With r²SCANh, we obtain for double perovskite La2MgTiO6 a calculated E_gap of 4.6 eV.